Relaxed structures from a DFT study of BCl3 adsorbed on AlN(10-10), with one OH on each top Al and one H on each top N

They can include metastable forms and reference structures, such as a clean host or a free molecule. Learned potentials proposed many of the starting structures, and made any amorphous part.

A slab (Al48BCl3H24N48O12), relaxed in r2SCAN+rVV10 with the first 66 atoms held:
136
Lattice="10.556 0 0 -4.6852 8.7729 0 0 0 34" pbc="T T F"
H 3.759 1.331 5
H 6.495 2.793 5.001
H -1.322 4.256 5
H 1.415 5.717 5.001
H 4.154 7.18 5
H -3.665 8.642 5.001
O 1.744 0.235 5.521
O 4.482 1.697 5.521
O 7.219 3.159 5.521
O -0.599 4.622 5.521
O 2.139 6.083 5.521
O 4.877 7.546 5.521
H 8.129 1.276 6.295
H 0.311 2.738 6.295
H 3.049 4.2 6.295
H 5.787 5.662 6.295
H -2.032 7.125 6.295
H 0.706 8.587 6.295
Al 1.382 0.71 7.15
N 8.305 0.917 7.241
Al 4.12 2.172 7.15
N 0.487 2.38 7.241
Al 6.857 3.634 7.15
N 3.225 3.842 7.241
Al -0.961 5.096 7.15
N 5.963 5.304 7.241
Al 1.777 6.558 7.15
N -1.856 6.766 7.241
Al 4.515 8.021 7.15
N 0.882 8.228 7.241
Al 6.636 0.75 8.088
N 3.014 0.944 8.072
Al -1.182 2.212 8.088
N 5.751 2.406 8.072
Al 1.556 3.675 8.088
N 8.489 3.868 8.072
Al 4.293 5.137 8.088
N 0.671 5.33 8.072
Al -3.525 6.599 8.088
N 3.409 6.792 8.072
Al -0.787 8.061 8.088
N -4.409 8.254 8.072
N 6.924 0.212 9.869
Al 2.738 1.462 9.861
N -0.894 1.675 9.868
Al 5.475 2.924 9.861
N 1.844 3.137 9.868
Al -2.343 4.386 9.861
N 4.582 4.599 9.869
Al 0.395 5.848 9.861
N -3.237 6.061 9.869
Al 3.133 7.31 9.861
N -0.499 7.523 9.869
Al -4.685 8.772 9.861
Al 5.278 0.001 10.768
N 1.645 0.212 10.762
Al 8.015 1.463 10.768
N 4.383 1.675 10.762
Al 0.197 2.925 10.768
N 7.121 3.137 10.762
Al 2.935 4.387 10.768
N -0.697 4.599 10.762
Al 5.673 5.849 10.768
N 2.041 6.061 10.762
Al -2.145 7.311 10.768
N 4.778 7.523 10.762
N 0.876 8.255 12.548
Al 1.366 0.729 12.553
N 8.294 0.943 12.556
Al 4.106 2.196 12.552
N 0.471 2.404 12.557
Al 6.845 3.656 12.556
N 3.209 3.867 12.554
Al -0.974 5.117 12.555
N 5.953 5.332 12.56
Al 1.764 6.578 12.552
N -1.87 6.791 12.56
Al 4.503 8.041 12.553
N 3.014 0.945 13.449
Al -0.77 8.047 13.436
Al 6.649 0.73 13.451
Al 9.382 2.194 13.459
N 5.753 2.402 13.455
Al 1.563 3.653 13.458
N -2.067 3.871 13.461
Al 4.302 5.117 13.452
N 0.674 5.329 13.454
Al -3.512 6.576 13.473
N 3.408 6.793 13.455
N 6.148 8.25 13.457
Al 10.546 0.016 15.239
N 6.921 0.211 15.245
Al 2.717 1.485 15.231
N 9.651 1.666 15.243
Al 5.463 2.949 15.236
N 1.832 3.133 15.242
N 4.575 4.595 15.225
Al 0.385 5.861 15.238
Al 3.128 7.325 15.236
N -0.47 7.533 15.208
Al -2.347 4.406 15.25
N -3.229 6.064 15.278
N 1.659 0.188 16.07
N 4.391 1.645 16.086
N 7.133 3.113 16.087
N -0.676 4.572 16.085
N 2.056 6.036 16.088
Al -2.104 7.318 16.145
N 4.794 7.495 16.086
Al 0.59 8.764 16.12
Al 8.023 1.452 16.153
Al 0.199 2.893 16.177
Al 2.946 4.351 16.163
Al 5.668 5.812 16.182
H 1.47 0.495 17.034
H 4.175 2.012 17.023
H 6.94 3.462 17.036
H 4.63 7.812 17.047
H -0.857 4.861 17.057
H 1.897 6.305 17.062
O -1.448 7.022 17.693
O 8.062 0.822 17.792
O 0.269 2.238 17.768
O 3.121 3.751 17.77
O 5.703 5.13 17.763
O 1.125 8.434 17.83
H 6.697 0.103 18.08
H 3.845 4.138 18.278
H 8.689 1.191 18.425
H 0.806 2.63 18.461
H 6.149 5.567 18.5
H 0.558 8.182 18.627
B -1.809 6.798 18.997
Cl -1.861 4.944 19.383
Cl -3.51 7.563 19.403
Cl -0.519 7.614 20.162

A slab (Al48BCl3H24N48O12), relaxed in r2SCAN+rVV10 with the first 66 atoms held:
136
Lattice="10.556 0 0 -4.6852 8.7729 0 0 0 34" pbc="T T F"
H 3.759 1.331 5
H 6.495 2.793 5.001
H -1.322 4.256 5
H 1.415 5.717 5.001
H 4.154 7.18 5
H -3.665 8.642 5.001
O 1.744 0.235 5.521
O 4.482 1.697 5.521
O 7.219 3.159 5.521
O -0.599 4.622 5.521
O 2.139 6.083 5.521
O 4.877 7.546 5.521
H 8.129 1.276 6.295
H 0.311 2.738 6.295
H 3.049 4.2 6.295
H 5.787 5.662 6.295
H -2.032 7.125 6.295
H 0.706 8.587 6.295
Al 1.382 0.71 7.15
N 8.305 0.917 7.241
Al 4.12 2.172 7.15
N 0.487 2.38 7.241
Al 6.857 3.634 7.15
N 3.225 3.842 7.241
Al -0.961 5.096 7.15
N 5.963 5.304 7.241
Al 1.777 6.558 7.15
N -1.856 6.766 7.241
Al 4.515 8.021 7.15
N 0.882 8.228 7.241
Al 6.636 0.75 8.088
N 3.014 0.944 8.072
Al -1.182 2.212 8.088
N 5.751 2.406 8.072
Al 1.556 3.675 8.088
N 8.489 3.868 8.072
Al 4.293 5.137 8.088
N 0.671 5.33 8.072
Al -3.525 6.599 8.088
N 3.409 6.792 8.072
Al -0.787 8.061 8.088
N -4.409 8.254 8.072
N 6.924 0.212 9.869
Al 2.738 1.462 9.861
N -0.894 1.675 9.868
Al 5.475 2.924 9.861
N 1.844 3.137 9.868
Al -2.343 4.386 9.861
N 4.582 4.599 9.869
Al 0.395 5.848 9.861
N -3.237 6.061 9.869
Al 3.133 7.31 9.861
N -0.499 7.523 9.869
Al -4.685 8.772 9.861
Al 5.278 0.001 10.768
N 1.645 0.212 10.762
Al 8.015 1.463 10.768
N 4.383 1.675 10.762
Al 0.197 2.925 10.768
N 7.121 3.137 10.762
Al 2.935 4.387 10.768
N -0.697 4.599 10.762
Al 5.673 5.849 10.768
N 2.041 6.061 10.762
Al -2.145 7.311 10.768
N 4.778 7.523 10.762
N 0.876 8.255 12.548
Al 1.366 0.729 12.553
N 8.294 0.943 12.556
Al 4.106 2.196 12.552
N 0.471 2.404 12.557
Al 6.845 3.656 12.556
N 3.209 3.868 12.554
Al -0.974 5.117 12.555
N 5.952 5.332 12.56
Al 1.764 6.578 12.552
N -1.87 6.791 12.56
Al 4.503 8.041 12.553
N 3.014 0.945 13.449
Al -0.771 8.048 13.435
Al 6.649 0.73 13.451
Al 9.382 2.194 13.459
N 5.753 2.402 13.455
Al 1.563 3.653 13.458
N -2.067 3.871 13.461
Al 4.302 5.117 13.452
N 0.674 5.329 13.454
Al -3.513 6.576 13.473
N 3.408 6.794 13.455
N 6.147 8.25 13.457
Al 10.546 0.016 15.239
N 6.921 0.211 15.245
Al 2.717 1.485 15.231
N 9.65 1.666 15.243
Al 5.463 2.949 15.235
N 1.831 3.133 15.242
N 4.574 4.595 15.225
Al 0.385 5.862 15.238
Al 3.128 7.326 15.236
N -0.47 7.534 15.208
Al -2.347 4.407 15.25
N -3.229 6.065 15.278
N 1.659 0.189 16.07
N 4.391 1.645 16.086
N 7.133 3.113 16.087
N -0.676 4.572 16.085
N 2.056 6.036 16.088
Al -2.104 7.318 16.144
N 4.794 7.495 16.086
Al 0.59 8.765 16.119
Al 8.023 1.452 16.153
Al 0.199 2.893 16.177
Al 2.945 4.351 16.162
Al 5.668 5.812 16.182
H 1.47 0.495 17.034
H 4.175 2.013 17.022
H 6.939 3.463 17.035
H 4.63 7.812 17.047
H -0.856 4.863 17.057
H 1.897 6.305 17.062
O -1.448 7.022 17.692
O 8.062 0.821 17.791
O 0.268 2.24 17.768
O 3.12 3.751 17.77
O 5.703 5.129 17.763
O 1.125 8.435 17.83
H 6.697 0.105 18.08
H 3.844 4.138 18.277
H 8.689 1.19 18.425
H 0.808 2.63 18.46
H 6.148 5.566 18.5
H 0.555 8.189 18.627
B -1.813 6.805 18.996
Cl -1.864 4.954 19.394
Cl -3.517 7.571 19.392
Cl -0.529 7.633 20.161
